| crystal | system | theory | remark | (-2/-3) charge transition level above the VBM of amorphous Si3N4 [eV] |
|---|---|---|---|---|
| N vacancy near the interface of SiO2 on Si3N4 | at a depth of 6.2 Å in amorphous Si3N4 from interface 2, 3-fold coordinated by Si | r²SCAN | one site in one model; a metastable level in HSE06; the glass itself may hold the carrier; the same calculation in HSE06 missed its lab check | 2.63 |